{"compound": "clean (1̄11)-oriented monoclinic ZrO₂ surface", "system": "surface Zr atom (bonded to 6 O, and to O of the adsorbate; 1.3 Å below the adsorbate-free surface's top heavy atom) beside intact adsorbed H2O2, θ = 0.75 nm⁻²", "method": "HSE06 ΔSCF on r2SCAN+rVV10 geometries", "remark": "its lab check passed, but had no case like this; at best metastable, as a reacted form is lower; less sure for a transition metal in a compound", "Zr 3d5/2 binding energy shift relative to the substrate peak [eV]": 0.04}